Q: What does r2SCAN molecular dynamics give for the recoil ejection of O from the surface of Pt(111), with a quarter layer of O in fcc hollows (2×2) (1.07 nm² slab at 0 K, outermost O with 3 bonds to substrate Pt, launched at 4.428 eV along the outward normal, single run)?
A: The O restoring force (t = 7.76 fs) is 4.00 eV/Å, the O restoring force (t = 18.26 fs) is 2.47 eV/Å, the O restoring force (t = 34.55 fs) is 0.69 eV/Å and the O restoring force (t = 55.55 fs) is 0.49 eV/Å.

Q: What does r2SCAN molecular dynamics give for the recoil ejection of O from the surface of initially bare cubic TaN(100), then modified (N replaced by O: 5.2 per nm²) (kick along the outward normal to the O atom, which has 2 O-Ta bonds to the surface and is outermost, 0.77 nm² cell at 0 K, one trajectory after a recoil of 9.127 eV)?
A: The O restoring force (t = 5.32 fs) is 5.73 eV/Å, the O restoring force (t = 11.77 fs) is 5.27 eV/Å, the O restoring force (t = 20.36 fs) is 2.23 eV/Å, the O restoring force (t = 29.19 fs) is 1.43 eV/Å, the O restoring force (t = 43.96 fs) is 0.62 eV/Å and the O restoring force (t = 58.46 fs) is 0.33 eV/Å.